First-principles data

hexagonal AlPdTb, (20-21)-oriented surface
functional: r2SCAN
surface energy: 1.36 J/m^2